Calculated properties

Task: estimate the HSE06 on r2SCAN geometries result for an O atom (bonded to 1 In and 2 Ga at 1.86 to 2.17 Å) in low-density a-InGaZnO4 (ρ = 5.24 g/cm³) (melt-quench model no. 6, without defects) (remark: such values missed their lab check; a learned potential made the glass).
Answer: oxygen-17 quadrupolar coupling C_Q 4.77 MHz

Q: What does r2SCAN give for an O atom (bonded to 1 Ga and 2 Zn at 1.80 to 2.03 Å) in amorphous In-Ga-Zn oxide (In:Ga:Zn = 1:1:2) (defect-free, quenched sample 5) (remark: such values missed their lab check; a learned potential made the glass)?
A: The oxygen-17 quadrupolar coupling C_Q is 4.65 MHz and the EFG asymmetry parameter η is 0.59.

Task: estimate the LAK on r2SCAN geometries result for an O atom (bonded to 4 In; 2.66 Å from the defect) at an O vacancy holding one H (charge +1; as H on metal; the missing O was bonded to 4 In; nearest metals In at 2.0 Å, In at 2.1 Å, In at 2.2 Å, In at 2.8 Å and In at 3.7 Å) in amorphous 4:1:1 indium-gallium-zinc oxide (remark: such values missed their lab check; a learned potential made the glass).
Answer: oxygen-17 quadrupolar coupling C_Q -2.88 MHz